Computed values

With LDA, we obtain for HfSn3S6Te2 (space group P3m1) an average DOS within approximately ±0.4 eV of the Fermi level of 0.230 states/eV per atom.
With HSE06, we obtain for CuAl2AsS2 (space group I-4m2) (on the lattice of CuAl2AsSe2) a mean nearest-neighbor separation of 2.407 angstrom and a mean distance between the sulfur site and the 4 closest atoms of 2.416 angstrom.
Calculations on TiRh2Ge2 (space group I4/mmm) (+2% biaxial strain in the (001) plane) with r2SCAN yield an average DOS within approximately ±0.2 eV of the Fermi level of 0.610 states/eV per atom, an E_strained − E_unstrained of 9.988 meV per atom and a direction-averaged in-plane stress σ_ip (positive for tension) of 4.850 GPa.
With HSE06, we obtain for SrMg3SnN4 (space group Cm) (+1.5% biaxial strain in the (001) plane) a first-shell Sr bond distance (max.) of 2.741 angstrom and a perpendicular strain ε_⊥ along the (001) normal of -1.562 %.